Calculated properties

Sr$_{2}$Y$_{2}$O$_{5}$ (P2$_{1}$/m) was studied in r2SCAN, where its volume equals 15.2 Å³/atom. La$_{3}$Ti$_{4}$N$_{8}$ (I4/mmm) was studied in r2SCAN, where its net magnetic moment μ equals 0.00 Bohr magnetons per atom. Mg$_{2}$Ge$_{2}$Te$_{3}$ (R$\bar{3}$m) was studied in optB86b-vdW, where its mass density equals 4.91 g/cm3, its E$_{hull}$ (compound itself excluded from the hull) equals 65 meV/atom and its density of states at the Fermi level equals 0.11 per eV per atom. Within r2SCAN+rVV10, AgCd$_{2}$InS$_{4}$ (Cmmm) is found to have a volume of 19.8 Å³/atom. Within r2SCAN, YScO2(O2) (P2/m) is found to have a heat of formation of -3.16 eV per atom. VPdAu (C2) was studied in r2SCAN, where its maximum magnetic moment on an individual atom equals 1.96 μ_B, its magnetisation μ$_{0M}$ equals 0.00 T, its absolute spin polarisation at the Fermi level equals 0.00 % and its energy by which FM order is favored over the best competing order equals -81.7 meV per magnetic atom. Within PBEsol, MoMn (Fd-3m) is found to have a volume of 13.2 Å³/atom. NaAgSn$_{2}$F$_{10}$·2H$_{2}$O (P1) was studied in r2SCAN, where its heat of formation equals -2.11 eV per atom. Within r2SCAN, Ca$_{6}$Mg$_{3}$Al (P2$_{1}$/m) is found to have a net magnetic moment μ of 0.00 Bohr magnetons per atom. Within r2SCAN, the (110) alpha-PbO2-type titanium(IV) oxide surface is found to have a surface energy per unit area of 1.12 J/m². When TiO2 (rutile, P42/mnm) is measured, the mean surface energy is 2.2 J/m² (anhydrous surface). Within r2SCAN+rVV10, Co$_{3}$Sn$_{3}$As$_{4}$ (P2$_{1}$/c) is found to have a mass density of 7.65 g/cm3, an E$_{hull}$ (compound itself excluded from the hull) of 59 meV/atom, an atomisation energy per atom of 3.89 eV per atom and a density of states at the Fermi level of 0.40 per eV per atom. Ca$_{5}$MgFe$_{4}$(CO$_{2}$)$_{2}$(CO$_{3}$)$_{12}$ (P$\bar{1}$) was studied in r2SCAN, where its mass density equals 2.78 g/cm3, its E$_{hull}$ (compound itself excluded from the hull) equals 21 meV/atom and its atomisation energy per atom equals 5.80 eV per atom. Within r2SCAN+rVV10, Ru$_{2}$AgP$_{3}$ (Cmc2$_{1}$) (no spin) is found to have a mass density of 7.58 g/cm3, an atomisation energy per atom of 5.04 eV per atom and a density of states at the Fermi level of 0.203 per eV per atom. Sb$_{2}$SiSe$_{7}$ (P2$_{1}$) was studied in r2SCAN, where its net magnetic moment μ equals 0.00 Bohr magnetons per atom. Co2Pd2Zn9 (I-43m) (double counting: fixed, bands: r2scan, kelvin: 600) was studied in r2SCAN+DMFT at 600 K with a fixed double counting, paramagnetic, where its paramagnetic DMFT band gap equals 0.0 eV, its DMFT long-time local moment along one axis in the paramagnetic state, maximum over sites equals 0.53 μ_B and its largest equal-time local moment along one axis in DMFT equals 1.45 μ_B. Within r2SCAN+rVV10, Nb$_{2}$SeS$_{2}$ (C222$_{1}$) is found to have a volume of 19.1 Å³/atom. TiIn$_{2}$Ge (P6$_{3}$/mmc) was studied in r2SCAN, where its mass density equals 6.77 g/cm3, its E$_{hull}$ (compound itself excluded from the hull) equals 291 meV/atom, its atomisation energy per atom equals 3.38 eV per atom and its density of states at the Fermi level equals 0.58 per eV per atom. Within r2SCAN+rVV10, AgTiIO$_{6}$ (P312) is found to have a heat of formation of -1.29 eV per atom. Within r2SCAN+rVV10, Y$_{2}$VTe$_{5}$ (P$\bar{1}$) (remark: the magnetic order is undecided) is found to have a net magnetic moment μ of 0.20 Bohr magnetons per atom. TiSbO$_{2}$ (C2/c) was studied in r2SCAN+U, where its mass density equals 5.08 g/cm3, its E$_{hull}$ (compound itself excluded from the hull) equals 54 meV/atom and its density of states at the Fermi level equals 0.01 per eV per atom. Within r2SCAN+rVV10, LaBiRuO5 (P21/c) is found to have a volume of 13.0 Å³/atom. In$_{2}$SbSe$_{5}$ (P3m1) was studied in r2SCAN+rVV10, where its mass density equals 5.73 g/cm3, its E$_{hull}$ (compound itself excluded from the hull) equals 29 meV/atom and its atomisation energy per atom equals 3.19 eV per atom. Within r2SCAN, KMnMoO$_{4}$F (C2/c) is found to have a volume of 15.9 Å³/atom. Ag$_{2}$IrWO$_{6}$ (Cmmm) was studied in r2SCAN, where its mass density equals 9.17 g/cm3, its E$_{hull}$ (compound itself excluded from the hull) equals 135 meV/atom, its atomisation energy per atom equals 4.92 eV per atom and its density of states at the Fermi level equals 0.15 per eV per atom.